Computed values

| Compound | Case | Theory | Remark | Result |
|---|---|---|---|---|
| amorphous In-Ga-Zn oxide (In:Ga:Zn = 1:3:2) | metal with a share of the trapped electrons at an O vacancy holding one H (charge -1; with two electrons trapped on metals) | r2SCAN meta-GGA | such values missed their lab check; a learned potential made the glass; some sites may ionize in a larger cell; some sites include a lasting rearrangement of the glass; most sites are probably less stable than at charge +1 | size of the quadrupole coupling C_Q of ⁶⁷Zn (mean over 11 sites where that is Zn) 23.7 MHz; size of the quadrupole coupling C_Q of ⁶⁷Zn (lowest of 11 sites where that is Zn) 11.6 MHz; size of the quadrupole coupling C_Q of ⁶⁷Zn (highest of 11 sites where that is Zn) 44.9 MHz; scatter (1σ) of the size of the quadrupole coupling C_Q of ⁶⁷Zn (over 11 sites where that is Zn) 13.4 MHz; size of the quadrupole coupling C_Q of ⁶⁷Zn (mean over the 3 sites where it's bonded to 2 O) 43.7 MHz; size of the quadrupole coupling C_Q of ⁶⁷Zn (mean over the 8 sites where it's bonded to 3 O) 16.2 MHz |
| amorphous phase of In-Ga-Zn-O with 2:1:1 cation stoichiometry | metal atom (of those within 4 Å) whose 1s level changes most at an O vacancy (charge +2) | LAK on r²SCAN geometries | such values missed their lab check; a learned potential made the glass; some sites aren't minima in HSE06; most sites include a lasting rearrangement of the glass | size of the quadrupole coupling C_Q of ⁶⁷Zn (mean over 12 sites where that is Zn) 33.4 MHz; size of the quadrupole coupling C_Q of ⁶⁷Zn (lowest of 12 sites where that is Zn) 17.9 MHz; size of the quadrupole coupling C_Q of ⁶⁷Zn (highest of 12 sites where that is Zn) 61.5 MHz; scatter (1σ) of the size of the quadrupole coupling C_Q of ⁶⁷Zn (over 12 sites where that is Zn) 14.2 MHz; size of the quadrupole coupling C_Q of ⁶⁷Zn (mean over the 3 sites where it's bonded to 3 O) 54.4 MHz; size of the quadrupole coupling C_Q of ⁶⁷Zn (mean over the 8 sites where it's bonded to 4 O) 27.2 MHz |
| amorphous In-Zn mixed oxide with a molar In-to-Zn ratio of 1:5 | metal with a share of the trapped electrons at an O vacancy holding one H (charge -1; with two electrons trapped on metals) | LAK on r²SCAN geometries | such values missed their lab check; a learned potential made the glass; most sites may ionize in a larger cell; some sites include a lasting rearrangement of the glass; most sites are probably less stable than at charge +1 | size of the quadrupole coupling C_Q of ⁶⁷Zn (mean over 22 sites where that is Zn) 24.1 MHz; size of the quadrupole coupling C_Q of ⁶⁷Zn (lowest of 22 sites where that is Zn) 11.0 MHz; size of the quadrupole coupling C_Q of ⁶⁷Zn (highest of 22 sites where that is Zn) 45.5 MHz; scatter (1σ) of the size of the quadrupole coupling C_Q of ⁶⁷Zn (over 22 sites where that is Zn) 11.0 MHz; size of the quadrupole coupling C_Q of ⁶⁷Zn (mean over the 4 sites where it's bonded to 2 O) 41.3 MHz; size of the quadrupole coupling C_Q of ⁶⁷Zn (mean over the 4 sites where it's bonded to 2 O and 1 H) 27.3 MHz |
| reduced-density amorphous InGaZnO4 (ρ = 4.75 g cm⁻³) | nearest metal to an H on metal at an O vacancy holding one H (charge -1; with two electrons trapped on metals) | HSE06 on r²SCAN geometries | such values missed their lab check; a learned potential made the glass; some sites may ionize in a larger cell; most sites are probably less stable than at charge +1 | size of the quadrupole coupling C_Q of ⁶⁷Zn (mean over 5 sites where that is Zn) 31.9 MHz; size of the quadrupole coupling C_Q of ⁶⁷Zn (lowest of 5 sites where that is Zn) 18.7 MHz; size of the quadrupole coupling C_Q of ⁶⁷Zn (highest of 5 sites where that is Zn) 52.3 MHz; scatter (1σ) of the size of the quadrupole coupling C_Q of ⁶⁷Zn (over 5 sites where that is Zn) 13.4 MHz |
| amorphous Ga-Zn oxide (Ga:Zn = 1:5) | metal with a share of the trapped electrons at an O vacancy (charge 0) | r2SCAN meta-GGA | such values missed their lab check; a learned potential made the glass; some sites include a lasting rearrangement of the glass | size of the quadrupole coupling C_Q of ⁶⁷Zn (mean over 34 sites where that is Zn) 22.8 MHz; size of the quadrupole coupling C_Q of ⁶⁷Zn (lowest of 34 sites where that is Zn) 9.1 MHz; size of the quadrupole coupling C_Q of ⁶⁷Zn (highest of 34 sites where that is Zn) 56.9 MHz; scatter (1σ) of the size of the quadrupole coupling C_Q of ⁶⁷Zn (over 34 sites where that is Zn) 11.6 MHz; size of the quadrupole coupling C_Q of ⁶⁷Zn (mean over the 6 sites where it's bonded to 2 O) 40.6 MHz; size of the quadrupole coupling C_Q of ⁶⁷Zn (mean over the 28 sites where it's bonded to 3 O) 19.0 MHz |
| amorphous phase of In-Ga-Zn-O with 3:1:1 cation stoichiometry | metal atom (of those within 4 Å) whose 1s level changes most at an O vacancy (charge +2) | HSE06 on r²SCAN geometries | such values missed their lab check; a learned potential made the glass; some sites include a lasting rearrangement of the glass | size of the quadrupole coupling C_Q of ⁶⁷Zn (mean over 8 sites where that is Zn) 42.2 MHz; size of the quadrupole coupling C_Q of ⁶⁷Zn (lowest of 8 sites where that is Zn) 23.0 MHz; size of the quadrupole coupling C_Q of ⁶⁷Zn (highest of 8 sites where that is Zn) 51.5 MHz; scatter (1σ) of the size of the quadrupole coupling C_Q of ⁶⁷Zn (over 8 sites where that is Zn) 10.3 MHz; size of the quadrupole coupling C_Q of ⁶⁷Zn (mean over the 3 sites where it's bonded to 3 O) 48.3 MHz; size of the quadrupole coupling C_Q of ⁶⁷Zn (mean over the 5 sites where it's bonded to 4 O) 38.6 MHz |
| amorphous Ga-Zn oxide (Ga:Zn = 1:2) | metal with a share of the trapped electrons at an O vacancy holding one H (charge -1; with two electrons trapped on metals) | r2SCAN meta-GGA | such values missed their lab check; a learned potential made the glass; some sites may ionize in a larger cell; some sites include a lasting rearrangement of the glass; most sites are probably less stable than at charge +1 | size of the quadrupole coupling C_Q of ⁶⁷Zn (mean over 25 sites where that is Zn) 24.6 MHz; size of the quadrupole coupling C_Q of ⁶⁷Zn (lowest of 25 sites where that is Zn) 12.8 MHz; size of the quadrupole coupling C_Q of ⁶⁷Zn (highest of 25 sites where that is Zn) 43.8 MHz; scatter (1σ) of the size of the quadrupole coupling C_Q of ⁶⁷Zn (over 25 sites where that is Zn) 8.8 MHz; size of the quadrupole coupling C_Q of ⁶⁷Zn (mean over the 3 sites where it's bonded to 2 O) 41.4 MHz; size of the quadrupole coupling C_Q of ⁶⁷Zn (mean over the 21 sites where it's bonded to 3 O) 22.1 MHz |
| amorphous phase of In-Ga-Zn-O with 5:1:6 cation stoichiometry | nearest metal to an H on metal at an O vacancy holding one H (charge +1) | HSE06 on r²SCAN geometries | such values missed their lab check; a learned potential made the glass; some sites include a lasting rearrangement of the glass | size of the quadrupole coupling C_Q of ⁶⁷Zn (mean over 8 sites where that is Zn) 17.3 MHz; size of the quadrupole coupling C_Q of ⁶⁷Zn (lowest of 8 sites where that is Zn) 10.7 MHz; size of the quadrupole coupling C_Q of ⁶⁷Zn (highest of 8 sites where that is Zn) 26.2 MHz; scatter (1σ) of the size of the quadrupole coupling C_Q of ⁶⁷Zn (over 8 sites where that is Zn) 5.1 MHz |